Computed values

## hexagonal Zr₃Ta₂Ga₃B (space group P6₃/mcm)
a learned potential, on a structure that the potential relaxed and DFT didn't results
MLIP-relaxed volume (no DFT relaxation): 16.94 A^3/atom
energy of formation ΔEf from a machine-learned interatomic potential at the geometry optimized with that potential rather than DFT: -0.602 eV/atom
energy relative to competing phases from a machine-learning potential, on a geometry optimized with the potential but not with DFT: 53 meV atom⁻¹

## trigonal Ti₂Ta₂C₃N (space group P3m1)
a learned potential, on a structure that the potential relaxed and DFT didn't results
MLIP-relaxed volume (no DFT relaxation): 10.35 A^3/atom
energy of formation ΔEf from a machine-learned interatomic potential at the geometry optimized with that potential rather than DFT: -1.013 eV/atom
energy relative to competing phases from a machine-learning potential, on a geometry optimized with the potential but not with DFT: 76 meV atom⁻¹

## orthorhombic AuBi (space group Cmcm)
a learned potential, on a structure that the potential relaxed and DFT didn't results
MLIP-relaxed volume (no DFT relaxation): 25.11 A^3/atom
energy of formation ΔEf from a machine-learned interatomic potential at the geometry optimized with that potential rather than DFT: 0.109 eV/atom
energy relative to competing phases from a machine-learning potential, on a geometry optimized with the potential but not with DFT: 109 meV atom⁻¹

## cubic Ta₂₄Os₅Ir₃ (space group Im3̄)
a learned potential, on a structure that the potential relaxed and DFT didn't results
MLIP-relaxed volume (no DFT relaxation): 16.86 A^3/atom
energy of formation ΔEf from a machine-learned interatomic potential at the geometry optimized with that potential rather than DFT: -0.401 eV/atom
energy relative to competing phases from a machine-learning potential, on a geometry optimized with the potential but not with DFT: -1 meV atom⁻¹

## trigonal Sr₂Hf₆N₉ (space group P3̄1m)
a learned potential, on a structure that the potential relaxed and DFT didn't results
MLIP-relaxed volume (no DFT relaxation): 13.83 A^3/atom
energy of formation ΔEf from a machine-learned interatomic potential at the geometry optimized with that potential rather than DFT: -1.716 eV/atom
energy relative to competing phases from a machine-learning potential, on a geometry optimized with the potential but not with DFT: 4 meV atom⁻¹

## monoclinic Hf₂B₂O₇ (space group Cm)
a learned potential, on a structure that the potential relaxed and DFT didn't results
MLIP-relaxed volume (no DFT relaxation): 10.32 A^3/atom
energy of formation ΔEf from a machine-learned interatomic potential at the geometry optimized with that potential rather than DFT: -3.235 eV/atom
energy relative to competing phases from a machine-learning potential, on a geometry optimized with the potential but not with DFT: 143 meV atom⁻¹

## CsIr2Si2 (space group I4/mmm)
a learned potential, on a structure that the potential relaxed and DFT didn't results
MLIP-relaxed volume (no DFT relaxation): 23.07 A^3/atom
energy of formation ΔEf from a machine-learned interatomic potential at the geometry optimized with that potential rather than DFT: -0.365 eV/atom
energy relative to competing phases from a machine-learning potential, on a geometry optimized with the potential but not with DFT: 174 meV atom⁻¹

## tetragonal Sc₃Ta₂N₃ (space group I4/mmm)
a learned potential, on a structure that the potential relaxed and DFT didn't results
MLIP-relaxed volume (no DFT relaxation): 13.34 A^3/atom
energy of formation ΔEf from a machine-learned interatomic potential at the geometry optimized with that potential rather than DFT: -1.443 eV/atom
energy relative to competing phases from a machine-learning potential, on a geometry optimized with the potential but not with DFT: 152 meV atom⁻¹

## rhombohedral Sr₃Cu₂O₆ (space group R3̄c)
a learned potential, on a structure that the potential relaxed and DFT didn't results
MLIP-relaxed volume (no DFT relaxation): 12.73 A^3/atom
energy of formation ΔEf from a machine-learned interatomic potential at the geometry optimized with that potential rather than DFT: -1.925 eV/atom
energy relative to competing phases from a machine-learning potential, on a geometry optimized with the potential but not with DFT: 131 meV atom⁻¹

## MgZr6C2 (space group P31m)
a learned potential, on a structure that the potential relaxed and DFT didn't results
MLIP-relaxed volume (no DFT relaxation): 20.35 A^3/atom
energy of formation ΔEf from a machine-learned interatomic potential at the geometry optimized with that potential rather than DFT: -0.320 eV/atom
energy relative to competing phases from a machine-learning potential, on a geometry optimized with the potential but not with DFT: 185 meV atom⁻¹

## hexagonal Y₃Zr₂Pt₃ (space group P6₃/mcm)
a learned potential, on a structure that the potential relaxed and DFT didn't results
MLIP-relaxed volume (no DFT relaxation): 21.50 A^3/atom
energy of formation ΔEf from a machine-learned interatomic potential at the geometry optimized with that potential rather than DFT: -0.969 eV/atom
energy relative to competing phases from a machine-learning potential, on a geometry optimized with the potential but not with DFT: 25 meV atom⁻¹

## monoclinic OsTa₅S₃ (space group P2/c)
a learned potential, on a structure that the potential relaxed and DFT didn't results
MLIP-relaxed volume (no DFT relaxation): 16.60 A^3/atom
energy of formation ΔEf from a machine-learned interatomic potential at the geometry optimized with that potential rather than DFT: -0.679 eV/atom
energy relative to competing phases from a machine-learning potential, on a geometry optimized with the potential but not with DFT: 149 meV atom⁻¹

## cubic Mg₆SnO₈ (space group P4₃32)
a learned potential, on a structure that the potential relaxed and DFT didn't results
MLIP-relaxed volume (no DFT relaxation): 10.08 A^3/atom
energy of formation ΔEf from a machine-learned interatomic potential at the geometry optimized with that potential rather than DFT: -2.847 eV/atom
energy relative to competing phases from a machine-learning potential, on a geometry optimized with the potential but not with DFT: 55 meV atom⁻¹

## tetragonal Hf₂Nb₉Pd₂Se₂ (space group I4/mmm)
a learned potential, on a structure that the potential relaxed and DFT didn't results
MLIP-relaxed volume (no DFT relaxation): 18.33 A^3/atom
energy of formation ΔEf from a machine-learned interatomic potential at the geometry optimized with that potential rather than DFT: -0.381 eV/atom
energy relative to competing phases from a machine-learning potential, on a geometry optimized with the potential but not with DFT: 123 meV atom⁻¹

## monoclinic Ga₅O₆ (space group C2/m)
a learned potential, on a structure that the potential relaxed and DFT didn't results
MLIP-relaxed volume (no DFT relaxation): 12.24 A^3/atom
energy of formation ΔEf from a machine-learned interatomic potential at the geometry optimized with that potential rather than DFT: -1.949 eV/atom
energy relative to competing phases from a machine-learning potential, on a geometry optimized with the potential but not with DFT: 126 meV atom⁻¹

## monoclinic Ca₂Mo₃Ge₄ (space group P2₁/c)
a learned potential, on a structure that the potential relaxed and DFT didn't results
MLIP-relaxed volume (no DFT relaxation): 17.60 A^3/atom
energy of formation ΔEf from a machine-learned interatomic potential at the geometry optimized with that potential rather than DFT: -0.314 eV/atom
energy relative to competing phases from a machine-learning potential, on a geometry optimized with the potential but not with DFT: 82 meV atom⁻¹

## trigonal MgZr₃N (space group P3̄m1)
a learned potential, on a structure that the potential relaxed and DFT didn't results
MLIP-relaxed volume (no DFT relaxation): 18.80 A^3/atom
energy of formation ΔEf from a machine-learned interatomic potential at the geometry optimized with that potential rather than DFT: -0.762 eV/atom
energy relative to competing phases from a machine-learning potential, on a geometry optimized with the potential but not with DFT: 47 meV atom⁻¹

## rhombohedral Hf₁₈Nb₃TlC₁₄Sb₁₃N (space group R3)
a learned potential, on a structure that the potential relaxed and DFT didn't results
MLIP-relaxed volume (no DFT relaxation): 19.59 A^3/atom
energy of formation ΔEf from a machine-learned interatomic potential at the geometry optimized with that potential rather than DFT: -0.774 eV/atom
energy relative to competing phases from a machine-learning potential, on a geometry optimized with the potential but not with DFT: 104 meV atom⁻¹

## ZrAu3 (space group I4/mmm)
a learned potential, on a structure that the potential relaxed and DFT didn't results
MLIP-relaxed volume (no DFT relaxation): 17.69 A^3/atom
energy of formation ΔEf from a machine-learned interatomic potential at the geometry optimized with that potential rather than DFT: -0.463 eV/atom
energy relative to competing phases from a machine-learning potential, on a geometry optimized with the potential but not with DFT: 56 meV atom⁻¹

## hexagonal Y₄HfN₅ (space group P6₃/mmc)
a learned potential, on a structure that the potential relaxed and DFT didn't results
MLIP-relaxed volume (no DFT relaxation): 13.81 A^3/atom
energy of formation ΔEf from a machine-learned interatomic potential at the geometry optimized with that potential rather than DFT: -1.858 eV/atom
energy relative to competing phases from a machine-learning potential, on a geometry optimized with the potential but not with DFT: 95 meV atom⁻¹